Compound	System	Theory	Remark	Result
InGaZnO$_4$ in the amorphous phase	In atom (with a share of the trapped electrons; neighbours O at 2.11, 2.12, 2.26 and 2.41 Å; nearest metal Ga at 2.64 Å; 4.52 Å from the defect) at interstitial H (charge -1; as a hydroxyl; nearest metals Ga at 2.4 Å, Zn at 2.6 Å, In at 2.8 Å, Ga at 3.1 Å and Zn at 3.3 Å)	r²SCAN ΔSCF	not checked against measurements; a learned potential made the glass; metals trap two of the electrons, and in HSE06 such forms are almost never as stable as charge +1; includes a lasting rearrangement of the glass; without the cell's charged background, about 0.2 eV higher per unit of positive charge	ΔBE(In 3d) relative to the In mean in the defect-free film -0.30 eV
the gas-phase ligand exchange SnCl4 + Al(C2H5)3 → Sn(C2H5)Cl3 + Al(C2H5)2Cl	-	r²SCAN-D4//ωB97X-D3(BJ)	not checked against measurements	activation enthalpy at 298 K relative to the separated reactants on the singlet surface -14.4 kJ/mol
clean W(110) surface	reaction Mo(C6H6)2 → C12H11Mo* + H* (by C-H scission) at a full inhibitor layer of (dimethylamino)trimethylsilane (bound by SiMe3(NMe2) → SiC5H14N* + ½ H2; 2.0 per nm²), less one molecule per cell,, lateral cell area: 1.48 nm²	rev-vdW-DF2//r²SCAN+rVV10	not checked against measurements; a structure isn't fully relaxed	E$_{TS}$ − E(separated reactants) -2.92 eV; inhibitor-induced shift in transition-state energy (inhibited minus uninhibited surface, each at its best site) 0.27 eV; final-state energy with products adsorbed, relative to reactants at infinite separation -3.45 eV
wurtzite AlN with Ca on 16.7% of the cation sites and Si on 16.7% of the cation sites	stress-free, one quasi-random Al32Ca8Si8N48 cell, uniform polarization reversal through the layered hexagonal structure	GGA-PBEsol	not checked against measurements	barrier height for polarization switching 264.6 meV per formula unit; energy of the switched state relative to the initial state, with the dopant sites unchanged -7.8 meV per formula unit; switched charge density along c divided by two (P$_s$) 126.7 μC/cm2
gas-phase dissociative electron attachment e⁻ + 1-C4F8 → C2F5⁻ + C2F3	parent molecule: octafluoro-1-butene	ωB97M-V//ωB97X-D3(BJ)	not checked against measurements	minimum energy thermochemically required for the reaction at 0 K 2.69 eV
cyclo[CCCHCHCH]* → CCHCHCHC* on Al-terminated Al$_3$Ta(110)	-	optB88-vdW//rev-vdW-DF2	not checked against measurements	reaction energy relative to isolated adsorbed species, without coadsorbate interactions 0.20 eV
amorphous In-Ga-Zn-O (In:Ga:Zn = 3:2:1)	O atom (bonded to 2 In and 1 Zn; 3.65 Å from the defect) at interstitial H (charge -1; as a hydroxyl; nearest metals In at 2.6 Å, In at 2.7 Å, In at 2.9 Å, In at 2.9 Å and Ga at 3.2 Å)	r²SCAN	not checked against measurements; a learned potential made the glass; it may ionize in a larger cell; metals trap two of the electrons, and in HSE06 such forms are almost never as stable as charge +1; without the cell's charged background, about 0.2 eV higher per unit of positive charge; with the core hole its sign may differ	O 1s binding energy shift without final-state effects, relative to the O average in the defect-free film -0.61 eV; initial-state chemical shift of the O 1s XPS binding energy from the same atom's defect-free value -0.01 eV
a single H adatom on bare AlN(10-10)	-	transition-state theory on r²SCAN+rVV10	this method missed its lab check on barriers; the prefactor is assumed, and may be tenfold off	Γ$_{hop}$ per path in the second easiest direction at 25 °C 1.1e-15 s⁻¹; Γ$_{hop}$ per path in the second easiest direction at 100 °C 5.3e-10 s⁻¹; Γ$_{hop}$ per path in the second easiest direction at 250 °C 0.0017 s⁻¹; Γ$_{hop}$ per path in the second easiest direction at 400 °C 7.2 s⁻¹
the reaction CHC* → CH* + C* on Rh(111)	-	harmonic transition-state theory on rev-vdW-DF2	this method missed its lab check on barriers	log10 k$_{fwd}$ (s⁻¹) at 200 °C 3.6; log10 k$_{fwd}$ (s⁻¹) at 300 °C 5.2; log10 k$_{fwd}$ (s⁻¹) at 400 °C 6.3; base-10 logarithm of the per-site reverse rate constant in s⁻¹ at 300 °C and unit coverages 1.3
one Mo atom on a freestanding ML h-BN membrane with a tetra-vacancy (B site and its three nearest-neighbour sites empty)	-	r²SCAN+rVV10	not checked against measurements; the atom falls into the opening, which then holds it; leaving the opening costs more	through-sheet diffusion barrier from where the atom lands 0.00 eV
amorphous In-Ga-Zn-O (In:Ga:Zn = 4:2:3)	O atom (bonded to 3 In and 1 Zn; 3.55 Å from the defect) at interstitial H (charge -1; as a hydroxyl; nearest metals In at 2.4 Å, In at 2.5 Å, Ga at 2.9 Å, Ga at 2.9 Å and In at 3.1 Å)	LAK on r²SCAN geometries	such values missed their lab check; a learned potential made the glass; it may ionize in a larger cell; metals trap two of the electrons, and in HSE06 such forms are almost never as stable as charge +1; includes a lasting rearrangement of the glass	nuclear quadrupole coupling constant C_Q of ¹⁷O -2.46 MHz
first TS of the aqueous SiH$_2$F-GeH$_3$ + HF reaction (Si-Ge bond breaking, cluster model of SiGe)	3 further explicit waters, etchant at 1 mol/L, associative path; at this point: Si-F forms and H transfer	B3LYP-D4/C-PCM	-	d(Si–Ge) for the bond to the leaving group 2.388 Å; imaginary frequency magnitude 86 cm^-1; forming Si–F bond distance 2.346 Å; bond angle between the attacking and departing groups 81 deg